Simulation summary

Formula, Space group, Theory, Result
ScMnPd6, "P4/mmm, tetragonal", GGA-PBEsol, G_Hill 68.31 GPa; Young's modulus (Voigt–Reuss–Hill average) 181.2 GPa; stiffness matrix element C11 226.7 GPa; stiffness matrix element C12 146.2 GPa; stiffness matrix element C13 147.0 GPa; stiffness matrix element C33 227.7 GPa
Ni4S, P-421c, SevenNet-l3i5 (machine-learned potential), G_Hill 52.90 GPa; Young's modulus (Voigt–Reuss–Hill average) 142.6 GPa; stiffness matrix element C11 222.3 GPa; stiffness matrix element C12 123.7 GPa; stiffness matrix element C13 121.9 GPa; stiffness matrix element C33 227.8 GPa
Ba2YLuAu2Te6, C2/m, PET-OMat-S (machine-learned potential), G_Hill 13.50 GPa; Young's modulus (Voigt–Reuss–Hill average) 35.74 GPa; Hill-averaged Poisson ratio 0.324; longitudinal wave velocity of the polycrystalline aggregate 2.676 km s⁻¹; polycrystalline transverse sound velocity 1.367 km s⁻¹; elastic Debye temperature θD 142.8 K
Pb4Po3Te, "Pm-3m, cubic", optB88-vdW, G_Hill 22.74 GPa; Young's modulus (Voigt–Reuss–Hill average) 57.37 GPa; stiffness matrix element C11 109.4 GPa; stiffness matrix element C12 5.43 GPa; stiffness matrix element C44 12.08 GPa
K2HfPoO6, "Fm-3m, cubic", GGA-PBEsol, G_Hill 99.71 GPa; Young's modulus (Voigt–Reuss–Hill average) 244.0 GPa; stiffness matrix element C11 342.6 GPa; stiffness matrix element C12 49.18 GPa; stiffness matrix element C44 76.65 GPa
Ba2CaNAs, "P4/mmm, tetragonal", PET-OMat-S (machine-learned potential), G_Hill 32.41 GPa; Young's modulus (Voigt–Reuss–Hill average) 78.02 GPa; stiffness matrix element C11 94.65 GPa; stiffness matrix element C12 13.22 GPa; stiffness matrix element C13 19.65 GPa; stiffness matrix element C33 101.5 GPa
Sr4Co5Pd3Sn2Ge6, "Fmm2, orthorhombic", MACE-MPA-0 (machine-learned potential), G_Hill 30.43 GPa; Young's modulus (Voigt–Reuss–Hill average) 81.13 GPa; Hill-averaged Poisson ratio 0.333; longitudinal wave velocity of the polycrystalline aggregate 4.139 km s⁻¹; polycrystalline transverse sound velocity 2.071 km s⁻¹; elastic Debye temperature θD 258.5 K
Cr3SiP, Cmcm, SevenNet-0 (machine-learned potential), G_Hill 45.41 GPa; Young's modulus (Voigt–Reuss–Hill average) 126.7 GPa; Hill-averaged Poisson ratio 0.395; longitudinal wave velocity of the polycrystalline aggregate 6.899 km s⁻¹; polycrystalline transverse sound velocity 2.878 km s⁻¹; elastic Debye temperature θD 411.9 K
Cr2ZnGa, "I4/mmm, tetragonal", PET-OMat-S (machine-learned potential), G_Hill 35.19 GPa; Young's modulus (Voigt–Reuss–Hill average) 92.34 GPa; highest phonon frequency at q = 0 for the cell used in the calculation 268.8 cm⁻¹; Hill-averaged Poisson ratio 0.312; longitudinal wave velocity of the polycrystalline aggregate 4.185 km s⁻¹; polycrystalline transverse sound velocity 2.187 km s⁻¹
NaBiTi2O6, "C2/m, monoclinic", MACE-MPA-0 (machine-learned potential), G_Hill 35.71 GPa; Young's modulus (Voigt–Reuss–Hill average) 92.25 GPa; total energy with respect to the C2/c structure 13.71 meV per atom; Hill-averaged Poisson ratio 0.292; longitudinal wave velocity of the polycrystalline aggregate 5.246 km s⁻¹; polycrystalline transverse sound velocity 2.844 km s⁻¹
V3MnIr4, "Cmmm, orthorhombic", PET-OMat-S (machine-learned potential), G_Hill 120.4 GPa; Young's modulus (Voigt–Reuss–Hill average) 303.1 GPa; Hill-averaged Poisson ratio 0.259; longitudinal wave velocity of the polycrystalline aggregate 4.997 km s⁻¹; polycrystalline transverse sound velocity 2.850 km s⁻¹; elastic Debye temperature θD 394.3 K
LuGaF6, "R-3, rhombohedral", SevenNet-l3i5 (machine-learned potential), G_Hill 25.93 GPa; Young's modulus (Voigt–Reuss–Hill average) 53.80 GPa; stiffness matrix element C11 51.94 GPa; stiffness matrix element C12 -17.78 GPa; stiffness matrix element C13 14.82 GPa; stiffness matrix element C33 68.33 GPa
MnFe4Ni3, "C2, monoclinic", MEAM (force field), G_Hill 56.31 GPa; Young's modulus (Voigt–Reuss–Hill average) 152.0 GPa; Hill-averaged Poisson ratio 0.349; longitudinal wave velocity of the polycrystalline aggregate 5.481 km s⁻¹; polycrystalline transverse sound velocity 2.638 km s⁻¹; elastic Debye temperature θD 389.4 K
LuInC3N6, "R3, rhombohedral", MACE-MPA-0 (machine-learned potential), G_Hill 28.94 GPa; Young's modulus (Voigt–Reuss–Hill average) 78.62 GPa; stiffness matrix element C11 99.91 GPa; stiffness matrix element C12 55.95 GPa; stiffness matrix element C13 89.37 GPa; stiffness matrix element C33 298.6 GPa
AuScBrI3, "P1, triclinic", PET-OMat-S+D3(BJ) (machine-learned potential), G_Hill 4.52 GPa; Young's modulus (Voigt–Reuss–Hill average) 11.54 GPa; Hill-averaged Poisson ratio 0.278
Co3Zn2, P4/mmm, MACE-MPA-0 (machine-learned potential), G_Hill 59.19 GPa; Young's modulus (Voigt–Reuss–Hill average) 156.9 GPa; stiffness matrix element C11 246.1 GPa; stiffness matrix element C12 71.47 GPa; stiffness matrix element C13 135.9 GPa; stiffness matrix element C33 171.4 GPa